Calculated properties

Ru growth on Ru(10$\bar{1}$1) by thermal ALD with alternating pulses of Ru(acac)3 and B$_2$H$_6$, doses: 10 Pa for 2 s then 100 Pa for 10 s, with 5 s purges, acac: acetylacetonate; a mean-field microkinetic model on optB88-vdW//rev-vdW-DF2 (worse than guessing on published processes) (remark: this model missed its lab check; the precursor already loosens a ligand as it lands; the model has no sink for the precursor's carbon, so any that stays limits growth; no growth of Ru, with solid B favoured; that may be false, as this functional puts deposition too far uphill); net Ru growth per cycle (200 °C): 0.00 atoms/nm²; net Ru growth per cycle (300 °C): 0.00 atoms/nm²; net Ru growth per cycle (400 °C): 0.00 atoms/nm²